First-principles data

## adatom of S on free-standing monolayer WS2 (2H) under 2% biaxial compression
rev-vdW-DF2 results
remark: not checked against measurements
binding energy of the free neutral atom to the sheet (positive if bound): 1.95 eV

## an adatom of Te on free-standing monolayer GaTe
HSE06 results
remark: not checked against measurements
binding energy of the free neutral atom to the sheet (positive if bound): 0.89 eV

## Sn adatom defect on a suspended 1T-SnS2 monolayer
HSE06 results
remark: depends on the cell's size; not checked against measurements
binding energy of the free neutral atom to the sheet (positive if bound): 2.17 eV

## iron adatom on free-standing single-layer phosphorene
r2SCAN+rVV10 results
remark: the same atoms are lower as another defect; not checked against measurements
binding energy of the free neutral atom to the sheet (positive if bound): 2.88 eV